DFT results

[r2SCAN+rVV10] F8In2Ta in P-1, #2: In 5s PDOS per atom integrated over occupied states = 1.2, barycentre of the filled part of the In 5s band referenced to the Fermi energy = -4.19 eV, In 5p PDOS per atom integrated over occupied states = 0.7, barycentre of the filled part of the In 5p band referenced to the Fermi energy = -5.56 eV, Ta 5d PDOS per atom integrated over occupied states = 2.0, barycentre of the filled part of the Ta 5d band referenced to the Fermi energy = -8.60 eV
[r2SCAN] GaNi8P2 in P-1, #2: Ni 3d PDOS per atom integrated over occupied states = 8.9, barycentre of the filled part of the Ni 3d band referenced to the Fermi energy = -2.06 eV, Ga 4s PDOS per atom integrated over occupied states = 1.3, barycentre of the filled part of the Ga 4s band referenced to the Fermi energy = -7.80 eV, Ga 4p PDOS per atom integrated over occupied states = 2.6, barycentre of the filled part of the Ga 4p band referenced to the Fermi energy = -4.02 eV
[r2SCAN+U] CrNO5Ta2 in Pc, #7: formation energy = -2.61 eV/atom
[r2SCAN] ErO6Pm2Rb3 in C2/m, #12: mean atomic volume = 17.9 Å3/atom
[r2SCAN] HfRu4Ti5 in P4/mmm, #123: Re(ε) at 633 nm = 16, imaginary part of the dielectric constant at a wavelength of 633 nm = 33
[r2SCAN+rVV10 shifted to the HSE06 gap] CdCl4Mg in C2/m, #12: optical absorption edge at 1 μm⁻¹ (direct transitions only) = 5.61 eV, calculated offset of the absorption onset above the band gap = 0.23 eV, optical absorption edge at 10 μm⁻¹ (direct transitions only) = 6.29 eV, direct optical absorption coefficient α at λ = 589 nm = 0.00 per μm, ideal solar conversion efficiency of a 0.5 micron thick PV cell without phonon-assisted absorption = 0.0 %
[r2SCAN+rVV10] C6H8ClCuN2 in C2/c, #15: second-order elastic constant C11 = 20.0 GPa, second-order elastic constant C12 = 12.6 GPa, second-order elastic constant C13 = 12.5 GPa, second-order elastic constant C22 = 19.8 GPa, second-order elastic constant C23 = 10.9 GPa, second-order elastic constant C33 = 71.9 GPa
[r2SCAN] AgAuNi in P4/nmm, #129: ε_2 at 3 eV excluding the intraband (Drude) term = 7.7, ε_2 at 5 eV excluding the intraband (Drude) term = 5.1